Rb2PtAs2 (rubidium platinum arsenide) (No. 63) by r²SCAN+rVV10 -> distance to the next valence band 0.71 eV
Pr3MnBi5 intermetallic (No. 193) by r²SCAN+rVV10 -> formation energy -0.76 eV/atom
DyUSe4 (dysprosium uranium selenide) (No. 12) by r²SCAN+rVV10 shifted to the HSE06 gap -> refractive index at long wavelengths 2.72, electronic permittivity 7.41, refractive index at 589 nm 3.40, birefringence at long wavelengths 0.368, birefringence at 589 nm 0.756, onset of direct absorption at 1 per μm 1.84 eV
Co2N (cobalt nitride) (No. 60) by HSE -> computed least direct gap 0.42 eV
BaSrIn2 intermetallic (No. 225) by r²SCAN -> formation energy -0.53 eV/atom
Na2LiI3 (sodium lithium iodide) (No. 71) by r²SCAN + spin-orbit coupling -> valence spin splitting 0.00 meV, valence spin splitting coefficient α 0.00 eV Å, conduction spin splitting 0.00 meV, conduction spin splitting coefficient α 0.00 eV Å
BaMg2RuGa (P4/mmm) by r²SCAN -> wavelength (dip in reflectance) 650 nm, reflectance (dip in reflectance) 30 %
SrCoNiAs2 (strontium cobalt nickel arsenide) (No. 119) by r²SCAN -> formation energy -0.68 eV/atom